Calculated properties

At the r2SCAN with semicore states level, a Ga atom (bonded to 4 O at 1.80 to 1.87 Å) in a-InGaZnO₄ (cooling rate 3 K/ps) (defect-free, quenched sample 3) (remark: such values missed their lab check; a learned potential made the glass; the sign means little, as η is near 1) shows a ⁷¹Ga quadrupolar coupling constant C_Q of -13.6 MHz.
At the HSE06 on r2SCAN geometries level, a Ga atom (bonded to 4 O; 3.24 Å from the defect) at interstitial H (charge +1; as a hydroxyl; nearest metals Ga at 2.3 Å, Zn at 2.4 Å, Zn at 2.7 Å, Zn at 2.7 Å and Ga at 3.2 Å) in amorphous mixed oxide of indium, gallium and zinc in the atomic proportions 1:3:2 (remark: such values missed their lab check; a learned potential made the glass) shows a ⁷¹Ga quadrupolar coupling constant C_Q of 32.7 MHz.